First-principles data

According to RPBE//rev-vdW-DF2, the reaction of adsorbed Si2H6 with adsorbed chlorine to form adsorbed SiH3SiH2 and adsorbed HCl on Ni/Si-terminated NiSi(111) carrying 6.9 preadsorbed Cl atoms per nm² (1.16 nm² cell) (remark: not checked against measurements; the layer rearranges into a higher form than its reference, and a lower one may exist) has a ΔE_r (each adsorbed species calculated separately) of 0.07 eV.
According to rev-vdW-DF2, the reaction Zr(CH3C(CH2)CH3)CpCl2* → ZrCpCl2* + CH3C(CH2)CH3* on Al-terminated D023-ZrAl3(110) (remark: this method puts whole depositions too far uphill; a bond is so stretched that an adsorbate may be little more than its pieces) has a ΔE_r (each adsorbed species calculated separately) of -0.88 eV.
According to rev-vdW-DF2//r2SCAN+rVV10, the reaction Zr(NMe2)4 → Zr(NMe2)3* + NMe2* (dissociative adsorption) on bare monoclinic HfO2(-111) (1.31 nm² cell) (remark: not checked against measurements; other bonds change too) has a reaction energy relative to the separated reactants of -2.60 eV.
According to r2SCAN+rVV10//rev-vdW-DF2, the surface reaction Ta(CH3O)5(NH2)* → Ta(CH3O)4(NH2)* + CH3O* on the N termination of ε-phase TaN(10-11) (remark: this method puts whole depositions too far uphill; a bond is so stretched that an adsorbate may be little more than its pieces) has a ΔE_r (each adsorbed species calculated separately) of -2.07 eV.